{"formula": "Sc3S2", "sg": "R-3m", "xc": "r2SCAN meta-GGA", "remark": "the magnetic order is undecided", "maximum magnetic moment on an individual atom [μB]": 0.23, "μ0M [T]": 0.12, "magnitude of the spin polarisation of the Fermi-level density of states [%]": 38, "energetic preference for ferromagnetism over the lowest-lying alternative ordering [meV per magnetic atom]": 5}
{"formula": "Pu₂Ni₂In", "sg": "P4/mbm, tetragonal", "xc": "r2SCAN meta-GGA", "maximum magnetic moment on an individual atom [μB]": 4.63, "μ0M [T]": 0.00, "magnitude of the spin polarisation of the Fermi-level density of states [%]": 0.00, "energetic preference for ferromagnetism over the lowest-lying alternative ordering [meV per magnetic atom]": -34}
{"formula": "matlockite-type gadolinium oxychloride", "xc": "r2SCAN meta-GGA", "maximum magnetic moment on an individual atom [μB]": 6.86, "μ0M [T]": 0.00, "energetic preference for ferromagnetism over the lowest-lying alternative ordering [meV per magnetic atom]": -4.4}
{"formula": "FeRh₆Ga₅", "sg": "Cmmm, orthorhombic", "xc": "r2SCAN meta-GGA", "maximum magnetic moment on an individual atom [μB]": 3.38, "μ0M [T]": 0.00, "magnitude of the spin polarisation of the Fermi-level density of states [%]": 0.00, "energetic preference for ferromagnetism over the lowest-lying alternative ordering [meV per magnetic atom]": -28}